1. cuprite Cu2O, substitutional phosphorus on the oxygen site, substitution level 1/8: PBEsol lattice constant a 4.312 Å, mean distance between the dopant and its 4 nearest neighbours 2.127 Å, relative change in volume per atom 5.799 %
2. cubic Mg4HfN4 [P-43m], neutral interstitial magnesium, vs. pure elements, 36 atoms/cell: PBE (remark: doubtful: it includes the strain energy of another functional's geometry) defect formation energy -0.83 eV
3. monoclinic YAl3P3N [Cm]: PBEsol electron band mass 0.47 m₀
4. trigonal GaAl2As2P [P3m1], neutral antisite phosphorus on the gallium sublattice, vs. pure elements, 24 atoms/cell: MACE-MPA-0 (machine-learned potential) defect formation energy 1.69 eV
5. tetragonal AlBN2 [P-4m2], substitutional carbon on the nitrogen site, substitution level 1/16: PBEsol lattice constant a 2.795 Å, cell length c 4.166 Å, mean distance between the dopant and its 4 nearest neighbours 1.796 Å, relative change in volume per atom 0.857 %
6. MgZnO2 [R-3m], (11-20) surface, 7.6 Å film: PBE conduction band minimum below the vacuum level 4.12 eV
7. orthorhombic MnPBr (100) [Pca21], 5.8 Å slab: LDA (remark: not the ground state) net spin moment 0.90 μB/atom
8. NbV, (010)-oriented film, film thickness ~14 Å, {110}-oriented with respect to the parent cubic axes, Cr in place of the outermost V: PBEsol density of electronic states g(E) within roughly 0.2 eV on either side of the Fermi level 1.423 states/eV per atom, near-E_F spin polarization 0.22 %, highest spin moment of any atom 0.666 μ_B